Simulation summary

One H2 molecule in amorphous phase of Hf2Si2O5N2 was studied in r2SCAN+rVV10 (remark: not checked against measurements; a learned potential made the glass; in some cells what the saddle joins is unconfirmed, or the barrier is only a lower bound for its path), where its median permeation barrier over 5 cells (highest point on the lowest-barrier path through the glass, relative to the free gas) equals 1.01 eV, its median ZPE-corrected permeation barrier over 5 cells, from the free gas to the highest point of the easiest path through the amorphous network equals 1.16 eV, its median diffusion activation energy ED (5 cells, maximum along the most favourable pathway through the glass, measured from the most stable site) equals 1.13 eV and its E_diff incl. ZPE (top of easiest path through the glass vs. lowest site, median of 5 cells) equals 1.12 eV. Within DFT-r2SCAN, an O atom (bonded to 3 Ga; 2.34 Å from the defect) at an O vacancy with one H 3.0 Å away (charge -1; as H on metal; the missing O was bonded to 3 Ga; the metals nearest to the vacant site are Ga at 1.5 Å, Ga at 1.8 Å, Ga at 2.3 Å, Ga at 3.2 Å and Ga at 3.5 Å) in Ga2O3 (amorphous) (remark: not checked against measurements; a learned potential made the glass; metals trap two of the electrons; without the cell's charged background, about 0.2 eV higher per unit of positive charge; with the core hole its sign may differ) is found to have an initial-state ΔBE(O 1s) vs. the O mean in the defect-free film of -0.53 eV and an initial-state chemical shift of the O 1s XPS binding energy from the same atom's defect-free value of -0.39 eV. Within DFT-HSE06, a Zn-on-La substitution (Zn(La)) in A-type lanthanum sesquioxide (charge +1, spin 1, about Cs symmetry, nucleus: La with 7 O at 2.35 to 2.81 Å, 2.76 Å from the atom with the most spin, mean of 2 alike) (remark: a lower, rearranged state exists; the isotropic part lacks core polarization) is found to have an A_iso(¹³⁹La) of -7.04 MHz and a b(¹³⁹La) (A∥ = a_iso + 2b) of -0.63 MHz. Within HSE06 on r2SCAN geometries, hexagonal SiC (4H, P6₃mc) containing 7.6×10²⁰ Pb atoms/cm³ in place of 1.56% of the Si atoms (dopants: neutral and periodic, site: hexagonal, neighbors: 4 C, lattice: undoped r2SCAN, site symmetry: 3m, SOC: off) (remark: not checked against measurements; another form is close in energy, and other methods may prefer it) is found to have a number of free carriers each dopant contributes to the host bands of 0.00 and a calculated Eg between filled and empty bands (doped supercell, sampled k-points) of 3.090 eV. A Mo-on-Ti substitution (Mo(Ti)) in tetragonal strontium titanium trioxide (charge +1, spin 1/2, about C1 symmetry, nucleus: O with 1 Mo at 1.96 Å, 1 Ti at 1.99 Å and 2 Sr at 2.70 to 2.72 Å, 1.96 Å from the atom with the most spin) was studied in r2SCAN on HSE06 geometries (remark: some of the distortion may be the host's own), where its CQ(¹⁷O) equals -1.65 MHz and its integrated spin magnetization in the atom's Voronoi volume equals 0.052 electrons. a free-standing (101) film of 8 cation layers cut from polar orthorhombic (Pca21) Hf0.5Zr0.5O2 (polar axis c, Hf and Zr in alternate planes, with 3 × (O replaced by 2 F) on each face per 37 Å² cell) was studied in PBEsol on r2SCAN+rVV10 geometries (remark: not checked against measurements; it may have no barrier to the lower form; only metastable), where its vacuum level step across the film (positive-polarization side minus negative-polarization side) equals -1.24 eV. β-Ga2O3 (space group C2/m) doped with 3.2×10²¹ cm⁻³ Re (8.33% substitution on the Ga sublattice) (ordered neutral dopants, site CN = 6 (O neighbors), undoped-host lattice (r2SCAN), w/o SOC) was studied in DFT-r2SCAN (remark: not checked against measurements; dopant states pin the Fermi level, so the carrier count is an estimate), where its band velocity relative to the undoped band's (corrected for the array's band folding, conduction band, at the level that 0.5 electrons per dopant would reach) equals 0.97, its spectral weight kept by the unfolded band (conduction band, at the level that 0.5 electrons per dopant would reach) equals 90 %, its share of the band on Re (conduction band, at the level that 0.5 electrons per dopant would reach) equals 6.0 % and its share of the band on the replaced atom before doping (conduction band, at the level that 0.5 electrons per dopant would reach) equals 4.1 %. the reaction SiCl* → Cl* + Si* on Si-terminated TaSi2(10-12) precovered with 11.8 Si per nm² (1.53 nm² cell) was studied in RPBE//rev-vdW-DF2 (remark: the surface itself rearranges; the layer rearranges into a higher form than its reference, and a lower one may exist), where its intrinsic activation energy of the surface step, from the adsorbed reactant equals 0.91 eV, its reverse barrier height, Eb,rev, from products at infinite separation on the surface equals 1.14 eV and its ΔETS relative to the clean surface (gas-phase reference for both) equals 0.18 eV. An O atom (bonded to 1 In, 1 Ga and 2 Zn; 2.76 Å from the defect) at an O vacancy holding one H (charge -1; as H on metal; the missing O was bonded to 2 In, 1 Ga and 1 Zn; nearest metals In at 1.7 Å, Ga at 1.8 Å, Zn at 2.3 Å, In at 2.5 Å and Zn at 3.8 Å) in non-crystalline In–Ga–Zn oxide with [In]:[Ga]:[Zn] = 4:1:1 was studied in LAK on r2SCAN geometries (remark: such values missed their lab check; a learned potential made the glass; metals trap two of the electrons, and in HSE06 such forms are almost never as stable as charge +1), where its ¹⁷O QCC (C_Q) equals 3.07 MHz. Within G0W0@ωB97X-D3(BJ)//ωB97X-D3(BJ), gaseous GeClBr (name: bromochlorogermylene) is found to have an EB of occupied level 1 (numbered from the HOMO, degenerate levels grouped) of 10.2 eV, an EB of occupied level 2 (numbered from the HOMO, degenerate levels grouped) of 10.8 eV, an EB of occupied level 3 (numbered from the HOMO, degenerate levels grouped) of 11.1 eV, an EB of occupied level 4 (numbered from the HOMO, degenerate levels grouped) of 12.4 eV, an EB of occupied level 5 (numbered from the HOMO, degenerate levels grouped) of 13.1 eV and an EB of occupied level 6 (numbered from the HOMO, degenerate levels grouped) of 17.1 eV. the gas-phase metathesis reaction between Ti(N(CH3)2)4 and BCl3 yielding Ti(N(CH3)2)3Cl plus BCl2N(CH3)2 was studied in ωB97X-D3(BJ), where its activation entropy ΔS‡ at 298 K and 1 bar for the singlet pathway from isolated reactants equals -215.6 J/(mol K) and its ZPVE term in the enthalpy barrier for the singlet channel with respect to infinitely separated reactants equals 14.6 kJ mol⁻¹. Within PBE0-D3(BJ)/SMD//B3LYP-D4, the aqueous-phase attack of the HF2⁻ ion that cleaves the Si–N bond of SiF3-NHSiF3 (a cluster representing silicon nitride) (with 3 extra explicit water molecules and 1 M etchant, via an associative route) (remark: this method missed its lab check; a structure keeps a stray imaginary mode) is found to have a relative Gibbs energy of intermediate 4 (adduct, 25 °C, separated reactants taken as zero) of -40.5 kJ mol⁻¹. Within r2SCAN with HSE06 band edges, a P interstitial defect (P(i)) in silicon carbodiimide nitride (Si2CN4) (space group #41) (remark: a lower state may be missing; the carriers may be the host's own; a charge may not be stable; the host's gap may be too narrow) is found to have a (2−/−) charge transition level above the VBM of 4.52 eV and a (2−/−) charge transition level below the CBM of 1.25 eV. the second transition state in the aqueous cleavage of the Si-O bond of Si(OH)2-O in the ring Si(OH)2O(SiH2O)2 (a cluster model of strained SiO2) by F⁻ with NH4⁺ (3 further explicit waters, etchant at 1 mol/L, its parts already together, associative path; at this point: Si-O breaks) was studied in B3LYP-D4/C-PCM, where its Si-O bond distance (bond to the leaving group) equals 2.353 Å and its abs(ν_imag) equals 183 cm^-1. An O atom (bonded to 1 In and 2 Ga; 2.89 Å from the defect) at an O vacancy holding one H (charge +1; as H on metal; the missing O was bonded to 1 In, 1 Ga and 1 Zn; nearest metals Ga at 1.8 Å, Zn at 2.3 Å, In at 2.6 Å, Ga at 3.2 Å and Zn at 3.3 Å) in non-crystalline In–Ga–Zn oxide with [In]:[Ga]:[Zn] = 1:2:1 was studied in DFT-r2SCAN (remark: such values missed their lab check; a learned potential made the glass), where its ¹⁷O QCC (C_Q) equals 6.11 MHz and its quadrupolar asymmetry parameter ηQ equals 0.53. A Mo-on-Sc substitution (Mo(Sc)) in cubic scandium sesquioxide (at the 8a Wyckoff position with 6 O nearest neighbours, average distance 2.12 Å) was studied in DFT-r2SCAN (remark: the spin is unsure), where its unpaired electron number in the q = -2 state equals 1.